r2SCAN, of the electrons alone, at long wavelengths predicts that scheelite-type SmVO₄ has a refractive index (RI) of 2.135 and a n_max − n_min of 0.086.

r2SCAN, of the electrons alone, at long wavelengths predicts that K2AlF5 (space group P4/mmm) has a refractive index (RI) of 1.345 and a n_max − n_min of 0.023.

r2SCAN, of the electrons alone, at long wavelengths gives rhombohedral Sr₂YSbO₆ (space group R3̄) a refractive index (RI) of 1.923 and a n_max − n_min of 0.026.

r2SCAN, of the electrons alone, at long wavelengths predicts that monoclinic magnesium fluoride MgF₂ (space group C2/m) has a refractive index (RI) of 1.339 and a n_max − n_min of 0.025. As measured, MgF2 (P42/mnm) has a refractive index of 1.39 (at 633 nm) and a size of the birefringence of 0.012 (single crystal, at 589.3 nm).